{"formula": "adsorbate-free monoclinic HfO2(-111)", "case": "reaction Sn(NMe2)4 → Sn(NMe2)3* + NMe2* (dissociative adsorption), periodic surface cell, 1.31 nm²", "xc": "rev-vdW-DF2//r²SCAN+rVV10", "remark": "r2SCAN+rVV10 missed its lab check on barriers; a higher saddle may lie on the way; a lower path may exist; crowded by its periodic images; the saddle covers only a later part of the step", "transition-state energy relative to the adsorbed state [eV]": 0.51, "apparent activation energy (TS relative to the separated reactants) [eV]": -2.27, "ΔE‡_overall, largest rise from any state to a subsequent one [eV]": 0.51}
{"formula": "CuAu-I ordered InGaAs2", "sg": "P-4m2", "case": "Tc on Ga's site, In and Ga in alternate (001) planes (the real alloy is mostly random), charge 0, atom: As with 1 Tc at 2.40 Å, 1 Ga at 2.50 Å and 2 In at 2.65 Å, 2.4 Å from the defect", "xc": "r²SCAN ΔSCF", "remark": "such values missed their lab check; one k-point can split like atoms by about 0.3 eV", "ΔBE(As 3d) vs. defect-free bulk [eV]": -0.10, "initial-state component of the arsenic 3d XPS chemical shift, referenced to the defect-free host [eV]": -0.03, "final-state contribution to the As 3d core-level shift relative to the perfect crystal [eV]": -0.07}
{"formula": "zinc blende AlN co-doped with 4.17% Ga and 4.17% Y on the cation sites", "case": "fully relaxed, single Al44Ga2Y2N48 SQS", "xc": "DFT (LDA)", "remark": "not checked against measurements", "relative energy (wurtzite phase = 0) [meV per formula unit]": 48.1}
{"formula": "ligand dissociation step Al(CH3CH(CH2)CH3)Cl_ads → AlCl_ads + CH3CH(CH2)CH3_ads on the Al-terminated Ni2Al3(10-11) slab", "xc": "r²SCAN+rVV10//rev-vdW-DF2", "remark": "this method puts whole depositions too far uphill", "reaction energy with each species adsorbed separately [eV]": -0.36}
{"formula": "low-cristobalite SiO2(101) carrying 4.9 single (Q³) SiOH groups per 100 Å²", "case": "reaction O-SiCl3* + N2H4 → O-SiCl2(NHNH2)* + HCl (co-reactant's ligand exchange; following O-H* + SiCl4 → O-SiCl3* + HCl; the grafted Si is bonded to one O of the surface), slab area 1.63 nm² per cell", "xc": "r²SCAN+rVV10", "remark": "this method missed its lab check on barriers; a lower path may exist", "transition-state energy above the adsorbed reactants [eV]": 0.70, "ΔE‡ relative to separated reactants [eV]": -0.32, "reverse energy barrier from the product state before desorption [eV]": 0.13, "overall activation energy (maximum energy increase from any state to any later state, including desorption) [eV]": 1.03}
{"formula": "Y- and Cl-doped o-ZrO2 (Pca2₁), Y on 3.12% of cation sites and Cl on 1.56% of anion sites", "case": "0 GPa, one Zr31YO63Cl quasirandom supercell, spatially uniform +P to −P switching, cross-plane oxygen motion through Pbcm", "xc": "DFT (LDA)", "remark": "the same calculation in r2SCAN+rVV10 missed its lab check; real films switch at far lower fields", "intrinsic coercive field from max. dE/dP along the path, forward switching [MV/cm]": 14.0, "backward-switching intrinsic E_c, from the steepest gradient of the energy–polarization path [MV/cm]": 13.8}
{"formula": "hydroxylated (-111) face of monoclinic-phase ZrO2 bearing 4.5 bridging OH groups per square nanometer", "case": "surface Zr atom (bonded to 6 O, and to O of the adsorbate; 1.6 Å below the adsorbate-free surface's top heavy atom) beside intact adsorbed butanal, surface concentration Γ = 0.75 nm⁻²", "xc": "r²SCAN ΔSCF on r²SCAN+rVV10 geometries", "remark": "its lab check passed, but had no case like this; its calibration, in a metal, may not carry over; a bond of the surface opens; less sure for a transition metal in a compound", "Zr 3d5/2 BE (vs. E_vac of the adsorbate-free surface, one-point calibration to experiment) [eV]": 186.04}
{"formula": "a-Ga-Zn-O (cation ratio Ga:Zn = 1:1)", "case": "Ga atom (bonded to 4 O and 1 H; to 5 O without the defect; 2.10 Å from the defect) at an O vacancy holding one H (charge +1; as H on metal; the missing O was bonded to 2 Ga and 2 Zn; nearest metals Ga at 1.8 Å, Ga at 2.1 Å, Zn at 2.4 Å, Zn at 2.4 Å and Zn at 3.5 Å)", "xc": "LAK on r²SCAN geometries", "remark": "such values missed their lab check; a learned potential made the glass; the sign means little, as η is near 1", "C_Q (e²qQ/h) of ⁷¹Ga [MHz]": -34.4}
{"formula": "Mo((CH3)3CN)2(N(CH3)2)2* → Mo((CH3)3CN)2(CH3NCH2)(N(CH3)2)* + H* on Mo(110) at an Zn precoverage of 14.3 nm⁻²", "case": "cell cross-section 1.75 nm^2", "xc": "RPBE//rev-vdW-DF2", "E_TS relative to the gas-phase reactant [eV]": 2.88}
{"formula": "H3PO4-induced Si–O bond rupture in aqueous solution for the borosilicate glass model SiF3-OB(OH)2", "case": "3 extra explicit H2O, [etchant] = 1 M, associative pathway", "xc": "PBE0-D3(BJ)/SMD//B3LYP-D4", "remark": "this method missed its lab check", "G(product complex) − G(separated reactants) at 25 °C [kJ mol⁻¹]": 5.8}
{"formula": "H at an interstitial site in amorphous In-Ga-Zn oxide (In:Ga:Zn = 3:1:2 at. ratio)", "case": "168-atom model no. 3", "xc": "DFT-r2SCAN", "remark": "a learned potential made the glass; the activation energy is too high, to judge by measurements; corrected for the glass's own relaxation", "long-range migration barrier from the lowest-energy site, charge state +1 [eV]": 1.22}
{"formula": "C-substituted GaAlAs2 (P-4m2, 6.25% of Ga atoms replaced, dopant density 6.8×10²⁰ cm⁻³)", "case": "ordered alloy, neutral dopants in a periodic supercell, undoped r2SCAN lattice parameters, -42m site symmetry", "xc": "DFT-r2SCAN", "remark": "not checked against measurements", "mean C nearest-neighbour bond length [Å]": 2.167, "displacement of the C atom from its ideal lattice site [Å]": 0.00, "magnetic moment per impurity atom [Bohr magnetons]": 0.77, "average bond length of the replaced host atom before doping [Å]": 2.460}
{"formula": "one H atom on free-standing monolayer h-BN with a single B vacancy whose 3 rim atoms are replaced by O", "xc": "HSE06-D3(BJ) on r²SCAN+rVV10 geometries", "remark": "r2SCAN+rVV10 missed the one such barrier measured; the atom probably desorbs more easily than it passes; partly strain, at r2SCAN+rVV10's lattice constant", "energy barrier for passing through the sheet from the landing site [eV]": 1.28}
{"formula": "H-terminated Si(100)-(2×1) with one H per dimer atom", "case": "reaction Si-H* + AlMe2Cl → Si-Me* + AlHMeCl (ligand's swap with surface hydrogen), slab area 1.18 nm² per cell", "xc": "RPBE//r²SCAN+rVV10", "remark": "not checked against measurements", "transition-state energy above the adsorbed reactants [eV]": 1.26, "ΔE‡ relative to separated reactants [eV]": 1.46, "reverse energy barrier from the product state before desorption [eV]": 0.87, "overall activation energy (maximum energy increase from any state to any later state, including desorption) [eV]": 1.46}
{"formula": "β-Ga2O3", "sg": "C2/m", "case": "As_i, defect charge +5, conc. 1E20 cm-3, w/o free-carrier scattering, directional avg.", "xc": "HSE06 (partly with r²SCAN force constants) + T-matrix and Boltzmann transport", "remark": "the same calculation in r2SCAN missed its lab check on dopants that give free carriers; the defect's scattering is probably a little low", "lattice thermal conductivity κ_L at 200 K [W/m·K]": 14.2, "lattice thermal conductivity κ_L at 400 K [W/m·K]": 8.06, "lattice thermal conductivity κ_L at 600 K [W/m·K]": 5.87}
{"formula": "HCOOH adsorbed on Ir(211) precovered with 1.6 (EtCp) per nm²", "case": "1.82 nm² cell", "xc": "optB88-vdW//rev-vdW-DF2", "remark": "the same calculation in rev-vdW-DF2 missed its lab check on clean surfaces; the clean surface's cell may differ in width", "change in adsorption energy relative to the clean surface (positive = weaker binding) [eV]": 0.00}
{"formula": "w-AlN", "case": "Zn_Al–V_Al pair, charge -1, spin 3/2, about Cs symmetry, nucleus: N with 3 Al at 1.86 to 1.89 Å, 3.49 Å from the atom with the most spin, mean of 2 alike", "xc": "r²SCAN on HSE06 geometries", "remark": "in a test radical the isotropic part was over 25% off the all-electron value", "¹⁴N isotropic hyperfine coupling constant [MHz]": 16.4, "dipolar hyperfine coupling T of ¹⁴N (A∥ = A_iso + 2T) [MHz]": 11.2}
{"formula": "reaction Rh(acac)(cod)* → Rh(CH3C(O)CHC(CH2)O)(cod)* + H* on Rh(111) precovered with 4.5 C2H5 per nm²", "case": "1.57 nm² cell, acac: acetylacetonate, cod: 1,5-cyclooctadiene", "xc": "rev-vdW-DF2", "C–H distance in the transition state, breaking bond [Å]": 1.59, "TS imaginary mode frequency with a frozen slab (absolute value) [cm-1]": 901, "transition-state net Bader charge of the adsorbate [e]": -0.11, "ZPE(TS) − ZPE(reactant state) [eV]": -0.15}
{"formula": "gas-phase reaction Hf(CH3O)3Cp + Si(NH2)4 → Hf(NHSi(NH2)3)(CH3O)3 + CpH", "case": "second reactant: a molecular model of an amino group; surface modeled: silicon nitride", "xc": "ωB97M-V//ωB97X-D3(BJ)", "remark": "not checked against measurements; the new group bends back onto the metal, which a surface may not allow", "molar Gibbs energy change on reaction at 200 °C and a pressure of 1 bar [kJ mol⁻¹]": 24.2, "molar Gibbs energy change on reaction at 300 °C and a pressure of 1 bar [kJ mol⁻¹]": 24.0, "molar Gibbs energy change on reaction at 400 °C and a pressure of 1 bar [kJ mol⁻¹]": 23.9}
{"formula": "a-In-Zn-O (cation ratio In:Zn = 1:2)", "case": "In atom (bonded to 4 O and 1 H; to 5 O without the defect; 1.89 Å from the defect) at an O vacancy holding one H (charge +1; as H on metal; the missing O was bonded to 2 In and 1 Zn; nearest metals Zn at 1.8 Å, In at 2.0 Å, In at 2.3 Å, In at 3.2 Å and Zn at 3.5 Å)", "xc": "DFT-r2SCAN", "remark": "not checked against measurements; a learned potential made the glass; without the cell's charged background, about 0.2 eV higher per unit of positive charge; with the core hole its sign may differ", "In 1s XPS binding energy shift (initial-state approximation) referenced to the mean of all In sites in the defect-free film [eV]": 0.69, "initial-state In 1s core-level binding energy shift relative to the same atom in the defect-free structure [eV]": 0.75}
{"formula": "a-In–Ga–Zn–O with cation ratio In:Ga:Zn = 2:3:1", "case": "O atom (bonded to 3 Ga at 1.85 to 1.96 Å), melt-quench model no. 3, without defects", "xc": "LAK on r²SCAN geometries", "remark": "such values missed their lab check; a learned potential made the glass", "C_Q (e²qQ/h) of ¹⁷O [MHz]": 6.06}
{"formula": "zinc blende GaAs", "sg": "F-43m", "case": "O_As–Si_Ga pair, charge -1, spin 1/2, about Cs symmetry, nucleus: Ga with 4 As at 2.46 to 2.48 Å, 4.48 Å from the atom with the most spin, mean of 2 alike", "xc": "PBEsol on HSE06 geometries", "remark": "this charge is never the stable one; not a gapped ground state in this method; the isotropic part lacks core polarization", "⁶⁹Ga isotropic hyperfine coupling [MHz]": 124, "dipolar hyperfine coupling T(⁶⁹Ga) (A∥ = A_iso + 2T) [MHz]": 3.74}
{"formula": "hydroxylated hexagonal La2O3(0001), with 10.0 OH per nm²", "case": "C atom (in C3H8AlO2; bonded to H, O and 2 C) of the adsorbed product of the step O-AlMe(OiPr)* + H2O → O-Al(OH)(OiPr)* + CH4 (earlier: AlMe2(OiPr) monomer binds at O-H and loses Me as CH4), coverage 0.83 per nm²", "xc": "r²SCAN on r²SCAN+rVV10 geometries", "remark": "one of several forms of this termination; the surface is metastable, as it has a lower form; the product may have lower forms; a little less sure, as it converged slowly", "final-state Bader charge of C, including the core-hole charge [e]": -0.56, "increase in the adsorbate's Bader electron population with the core hole (an overestimate of the charge transfer)": 0.11}
{"formula": "gaseous ZnCl(dmae)", "case": "name: chloro(2-dimethylaminoethoxo)zinc", "xc": "G0W0@ωB97X-D3(BJ)//ωB97X-D3(BJ)", "remark": "not checked against measurements", "IE of occupied level 8, numbered from the top with degenerate levels merged [eV]": 13.5, "IE of occupied level 9, numbered from the top with degenerate levels merged [eV]": 14.0, "IE of occupied level 10, numbered from the top with degenerate levels merged [eV]": 14.1, "IE of occupied level 11, numbered from the top with degenerate levels merged [eV]": 14.9, "IE of occupied level 12, numbered from the top with degenerate levels merged [eV]": 15.0, "IE of occupied level 13, numbered from the top with degenerate levels merged [eV]": 15.4}